adsorbate-free Si(111) (2×2) surface with adatoms and rest atoms, C atom (bonded to H and 2 C, and to Si of the surface) of intact adsorbed pyridine, areal coverage of 0.65 per square nanometer; r2SCAN ΔSCF on r2SCAN+rVV10 geometries (remark: the real surface's full reconstruction is left out); binding energy E_b of the carbon 1s level with respect to the vacuum level of the surface without adsorbates (calibrated to one measured line) 289.12 eV
interstitial N₂ molecule in a-GaZnO with Ga:Zn = 5:1, avg. of sites next to voids, E_C − E_F = 0, ref. N₂(g); DFT (r2SCAN) (remark: a learned potential made the glass; not checked against measurements; without dispersion); defect formation energy E^f[X^q] for q = 0 1.01 eV